First-principles data

- β-Sn: r²SCAN density of states within about 0.2 eV of the Fermi level 0.439 states/eV per atom, mean Fermi velocity 13.29 10⁵ m/s
- W$_2$TaN$_3$(10-10) slab (P-62m), film thickness 12.9 Å: PBEsol (remark: doubtful) density of states within about 0.2 eV of the Fermi level 0.492 states/eV per atom
- PdSi (P2$_1$3): PBEsol density of states within about 0.2 eV of the Fermi level 0.324 states/eV per atom
- CuSe (P4/nmm): LDA (VWN) density of states within about 0.2 eV of the Fermi level 0.667 states/eV per atom, mean Fermi velocity 4.831 10⁵ m/s
- Ti$_2$ZrN$_3$ (Immm): r²SCAN density of states within about 0.2 eV of the Fermi level 0.417 states/eV per atom
- In, (001) film, about 9 Å thick, with Au for the outermost In: PBE (remark: doubtful) density of states within about 0.2 eV of the Fermi level 0.330 states/eV per atom
- TiAl2 (Cmmm), (010) surface, 18.1 Å film: WC density of states within about 0.2 eV of the Fermi level 0.456 states/eV per atom
- Au, (111) film, about 12 Å thick, with Al for the outermost Au: PBEsol density of states within about 0.2 eV of the Fermi level 0.416 states/eV per atom
- NiCo$_2$Si$_6$ (P-3m1): PBEsol density of states within about 0.2 eV of the Fermi level 0.222 states/eV per atom
- InAg(100) slab (C2/m), film thickness 12.0 Å: PBE (remark: doubtful) density of states within about 0.2 eV of the Fermi level 0.348 states/eV per atom
- InTe, (110) thin film, ~11 Å thick: WC (remark: doubtful) density of states within about 0.2 eV of the Fermi level 0.503 states/eV per atom
- RuB$_2$(100) slab (Pmmn), film thickness 11.4 Å: PBE density of states within about 0.2 eV of the Fermi level 0.263 states/eV per atom
- Al$_3$CuLa, (100) thin film, around 8 angstroms thick, outermost copper swapped out for cobalt: optB86b-vdW density of states within about 0.2 eV of the Fermi level 0.704 states/eV per atom
- ordered TiGe$_{0.5}$Si$_{1.5}$(001) slab (P2/c), film thickness 6.4 Å: PBEsol density of states within about 0.2 eV of the Fermi level 0.805 states/eV per atom
- TiSi(010) slab (Cmmm), film thickness 4.2 Å: PBE density of states within about 0.2 eV of the Fermi level 0.561 states/eV per atom
- Ta$_2$NbO$_6$(10-10) slab (P-3m1), film thickness 9.4 Å: r²SCAN density of states within about 0.2 eV of the Fermi level 0.322 states/eV per atom
- BaCu2As2, (101) film, about 8 Å thick (on the ordered crystal's own axes), with P for the outermost As: optB88-vdW density of states within about 0.2 eV of the Fermi level 0.406 states/eV per atom
- PdIrGe(100) slab (P4/nmm), film thickness 3.9 Å: PBEsol density of states within about 0.2 eV of the Fermi level 0.940 states/eV per atom
- CoFeMn(100) slab (Fmm2), film thickness 6.8 Å: PBE density of states within about 0.2 eV of the Fermi level 1.272 states/eV per atom, spin polarisation near the Fermi level -2.53 %, largest spin moment on one atom 3.867 μB
- L10 NiFe (P4/mmm): PBE density of states within about 0.2 eV of the Fermi level 0.593 states/eV per atom, mean Fermi velocity 4.934 10⁵ m/s, spin polarisation near the Fermi level -40.41 %, largest spin moment on one atom 2.628 μB [experiment: Fe0.5Ni0.5 (alloy, Fm-3m): ordered moment 2.54 μB (single crystal, for Fe, 300 K, disordered, neutron scattering)]
- SrBi3 (Pm-3m), (111) surface, 14.4 Å film: revPBE+D3(BJ) density of states within about 0.2 eV of the Fermi level 0.609 states/eV per atom
- Bi$_2$In$_2$Ni$_3$(001) slab (C2/m), film thickness 15.4 Å: r²SCAN density of states within about 0.2 eV of the Fermi level 0.468 states/eV per atom
- Heusler SnMnNi$_2$(110) slab, film thickness 8.4 Å: PBEsol density of states within about 0.2 eV of the Fermi level 0.626 states/eV per atom, spin polarisation near the Fermi level -31.23 %, largest spin moment on one atom 3.783 μB
- Sn$_2$Ag(111) slab (Fm-3m), film thickness 7.9 Å: optB86b-vdW (remark: doubtful) density of states within about 0.2 eV of the Fermi level 0.524 states/eV per atom
- GePb2 (I-4m2): PW91 density of states within about 0.2 eV of the Fermi level 0.314 states/eV per atom
- TaW, (100) film, about 8 Å thick: PBE density of states within about 0.2 eV of the Fermi level 0.985 states/eV per atom
- NbTiN$_2$(11-20) slab (P-6m2), film thickness 5.9 Å: PW91 density of states within about 0.2 eV of the Fermi level 0.629 states/eV per atom
- LiFeP (P4/nmm), (100) surface, 7.3 Å film: WC (remark: doubtful) density of states within about 0.2 eV of the Fermi level 0.763 states/eV per atom
- CuPtO$_2$(110) slab (Pmna), film thickness 4.9 Å: PBE density of states within about 0.2 eV of the Fermi level 0.633 states/eV per atom
- alpha-CrSr$_2$O$_4$(001) slab, film thickness 18.8 Å: PBE density of states within about 0.2 eV of the Fermi level 0.384 states/eV per atom, spin polarisation near the Fermi level 96.88 %, largest spin moment on one atom 1.728 μB
- GaIrLi$_2$(110) slab (F-43m), film thickness 10.5 Å: PBEsol density of states within about 0.2 eV of the Fermi level 0.327 states/eV per atom
- WC-type NbN (P-6m2), (11-20) surface, 5.9 Å film: PBE density of states within about 0.2 eV of the Fermi level 0.608 states/eV per atom